Within DFT-PBEsol, ordered AgBr<sub>0.75</sub>I<sub>0.25</sub> in #121 is found to have a mean electron effective mass of 0.17 electron masses.
LaIrZn in P-6m2 (+2.4% uniaxial strain along [1-100]) was studied in DFT-HSE06, where its lowest optical phonon at the zone centre (negative if imaginary) equals 62.52 cm⁻¹.
antiperovskite ZnNi<sub>3</sub>C (+1.6% biaxial strain in the (001) plane) was studied in DFT-PBEsol (remark: without LO-TO splitting), where its highest zone-center phonon frequency equals 686 cm⁻¹.
W2TiMoTe8 in P-6m2 (-0.75% uniaxial strain along [11-20]) was studied in rVV10, where its volume equals 26.9 Å³ per atom.
Within r²SCANh, NbTaMg<sub>4</sub>N<sub>6</sub> in #8 (+2.4% biaxial strain in the (100) plane, other dimensions held) is found to have a calculated smallest direct gap of 4.024 eV.
Within r²SCAN+D3(BJ), phosphorus pentafluoride in #194 (at 1.5 GPa) is found to have a lowest optical phonon at the zone centre (negative if imaginary) of 49.22 cm⁻¹.
TiBa<sub>2</sub>S<sub>2</sub>Te<sub>2</sub> in #139 was studied in DFT-PBEsol, where its formation energy equals -1.65 eV per atom.
Within DFT-HSE06, BaRbCO<sub>3</sub>F in #187 is found to have a calculated smallest direct gap of 5.680 eV.
Within DFT (LDA), Hf3ZrO8 in C2/m is found to have a calculated smallest direct gap of 3.652 eV.
aluminum monotelluride in #160 (at 2 GPa) was studied in r²SCAN+D3(BJ), where its change in volume equals -6.579 %.
LaNi2Mg in R-3m was studied in DFT-r2SCAN, where its formation energy equals -0.18 eV per atom.
Ni<sub>2</sub>CuMo in #119 was studied in AM05, where its volume equals 11.7 Å³ per atom.
ZnAg<sub>2</sub>SiS<sub>4</sub> in #82 was studied in DFT-r2SCAN, where its mean electron effective mass equals 0.22 electron masses.
Within rVV10, La2CCl2 in P-3m1 is found to have a volume of 26.3 Å³ per atom.
Within MACE-MPA-0 (machine-learned potential), Hf₂SSeTe₂ in Imm2, No. 44 is found to have a formation energy of -0.99 eV per atom.
Within r²SCAN+D3(BJ), GaHg<sub>2</sub>AgSe<sub>2</sub>S<sub>2</sub> in #42 is found to have a volume of 25.0 Å³ per atom.
Ru<sub>3</sub>Ti<sub>3</sub>C<sub>2</sub>N<sub>4</sub> in #156 was studied in DFT-PBEsol, where its formation energy equals -0.57 eV per atom.
Sc2In2YN5 in R-3m was studied in MN12-SX, where its calculated smallest direct gap equals 2.257 eV.
MgGeS<sub>2</sub> in #186 was studied in rVV10, where its mean electron effective mass equals 0.41 electron masses.
Within DFT (LDA), SnGe<sub>5</sub>Se<sub>5</sub>Te in #156 (remark: without LO-TO splitting) is found to have a highest zone-center phonon frequency of 199 cm⁻¹.
Within PET-MAD-S 1.6 (machine-learned potential), lithium stannate in #36 is found to have a bulk modulus of 63 GPa.
Within DFT-PBEsol, Sc2C in R-3m is found to have a volume of 17.3 Å³ per atom.
In<sub>2</sub>ZnNi<sub>6</sub>Sc<sub>3</sub> in #71 was studied in SevenNet-0 (machine-learned potential), where its formation energy equals -0.47 eV per atom.
HgSbO<sub>2</sub>F in #11 (on the lattice of CdSbO2F) was studied in r²SCAN+rVV10, where its lowest optical phonon at the zone centre (negative if imaginary) equals 54.85 cm⁻¹.